Simulation summary

## DyNbO$_4$ (C2/c, #15), temp. 600 K
r2SCAN meta-GGA results
frequency below which heat is carried in 100 nm grains (50%): 83 cm-1
frequency below which heat is carried in 100 nm grains (90%): 409 cm-1

## Sr$_3$Cr$_2$O$_6$ (I4/mmm, #139), temp. 600 K
r²SCAN+U results
lattice thermal conductivity within one 100 nm grain (a): 2.8 W/(m K)
lattice thermal conductivity within one 100 nm grain (b): 2.8 W/(m K)
lattice thermal conductivity within one 100 nm grain (c): 1.5 W/(m K)

## Ba$_2$SnOF$_6$ (Cc, #9)
r2SCAN meta-GGA results
strongest infrared line: 799 cm-1
strongest infrared line's intensity: 389 km/mol
total infrared intensity: 2680 km/mol
highest polar longitudinal frequency: 832 cm-1

## MnHfBr$_6$ (P$\bar{3}$1c, #163)
r²SCAN+U+rVV10 results
vibrational free energy (50 K): 20 meV/atom
vibrational free energy (100 K): 13 meV/atom
vibrational free energy (200 K): -15 meV/atom
vibrational free energy (298 K): -55 meV/atom
vibrational free energy (600 K): -221 meV/atom
vibrational free energy (1000 K): -502 meV/atom

## NdBr3 (Cmcm)
r²SCAN+rVV10 and r²SCAN results
strongest infrared line: 132 cm-1
strongest infrared line's intensity: 207 km/mol
total infrared intensity: 480 km/mol
highest polar longitudinal frequency: 197 cm-1

## SrNbF$_7$ (P2$_1$/m, #11), temp. 300 K
r2SCAN meta-GGA results
lattice thermal conductivity (a): 1.2 W/(m K)
lattice thermal conductivity (b): 1.2 W/(m K)
lattice thermal conductivity (c): 1.2 W/(m K)

## SrBe2N2 (I4/mcm), at 300 K
r2SCAN meta-GGA results
median free path (heat carriers): 15 nm
median speed (heat carriers): 5.2 km/s
median lifetime (heat carriers): 3.4 ps

## Ir$_5$B$_4$ (P6$_3$/mmc, #194)
r2SCAN meta-GGA results
rms displacement at 298 K (Ir, c): 0.054 Å
rms displacement at 298 K (Ir, perpendicular to c): 0.060 Å
rms displacement at 298 K (B, c): 0.122 Å
rms displacement at 298 K (B, perpendicular to c): 0.075 Å

## Rb$_2$SiS$_3$ (C2/m, #12)
r²SCAN+rVV10 results
remark: without LO-TO splitting
highest zone-center phonon: 591 cm-1

## CaRh2B2 (Fddd)
r²SCAN + SOC results
remark: The undoped crystal's own electrons and holes change the coefficient by 10 μV/K or more up to 10²¹ per cm³ at 300 K, up to 10²¹ at 600 K and up to 10²¹ at 900 K, and the second set's often at heavier doping and lower temperature too. Those values hang on the overlap, and on giving electrons and holes the same relaxation time. r2SCAN can close a real gap. HSE06 gives these bands no gap
undoped Seebeck coefficient with scattering by density of states (300 K): 5 μV/K
undoped Seebeck coefficient with scattering by density of states (600 K): 12 μV/K
undoped Seebeck coefficient with scattering by density of states (900 K): 20 μV/K

## LiHoO2 (P21/c), electrons
r²SCAN + SOC results
Seebeck coefficient at 300 K (doping 1e+18 per cm³): -396 μV/K
Seebeck coefficient at 300 K (doping 1e+19 per cm³): -206 μV/K
Seebeck coefficient at 300 K (doping 1e+20 per cm³): -65 μV/K

## Na$_2$CuF$_4$ (P2$_1$/c, #14), temp. 300 K
r2SCAN meta-GGA results
cubic forces at classical thermal displacements percent of harmonic: 25
four phonon percent of heat carrying phonons scattering: 16
tunnelling percent of conductivity: 21

## Pr$_4$Si$_3$S$_{12}$ (R3c, #161), temp. 300 K
r2SCAN meta-GGA results
lattice thermal conductivity (a): 0.43 W/(m K)
lattice thermal conductivity (b): 0.43 W/(m K)
lattice thermal conductivity (c): 0.83 W/(m K)

## Ca$_4$GeSe$_5$ (I4, #79)
r²SCAN+rVV10 results
isochoric specific heat at 298 K: 0.380 J/(g K)

## Sr2BiVO6 (Cmc21), electrons
HSE06 + SOC results
Seebeck coefficient at 900 K (doping 1e+18 per cm³): -686 μV/K
Seebeck coefficient at 900 K (doping 1e+19 per cm³): -487 μV/K
Seebeck coefficient at 900 K (doping 1e+20 per cm³): -288 μV/K
Seebeck coefficient at 900 K (doping 1e+21 per cm³): -85 μV/K

## Cs2LiScCl6 (R-3m), at 300 K
r²SCAN+rVV10 results
median free path (heat carriers): 10 nm
median speed (heat carriers): 1.9 km/s
median lifetime (heat carriers): 5.5 ps